Calculated properties

Calculations on a neutral Ta vacancy in TaIrCu4 in F-43m (24-atom cell) with r²SCAN yield a density of electronic states g(E) within roughly 0.4 eV on either side of the Fermi level of 0.535 states/eV per atom.
Calculations on neutral V_C in Ti5Al2CN2 in R-3m (supercell of 40 atoms) with HISS yield a density of electronic states g(E) within roughly 0.4 eV on either side of the Fermi level of 0.364 states/eV per atom.